DFT results

DFT (r2SCAN) predicts that Zr₅AlSn₂ (space group I4/mcm) has a mean net atomic charge of Zr from Bader analysis of 0.95 e, a mean net atomic charge of Al from Bader analysis of -1.34 e and a mean net atomic charge of Sn from Bader analysis of -1.71 e.
DFT (r2SCAN) predicts that La6RuGa3 (space group P21/c) has a cell volume per atom of 28.7 Å³/atom.
DFT (r2SCAN) predicts that the Mössbauer signal from 193Ir nuclei in HoIrGe₂ (space group Immm) has a δIS (Ir, rel. to Ir metal) of 0.21 mm/s.
DFT (r2SCAN) gives MnRh5 (space group Amm2) a principal component of the electric field gradient at the manganese site of 1.63 ×10²¹ V/m², a Mn quadrupolar asymmetry parameter ηQ of 0.03, a magnitude of the Mn quadrupole coupling constant of 13.0 MHz and a highest-frequency Mn NQR line of 3.91 MHz.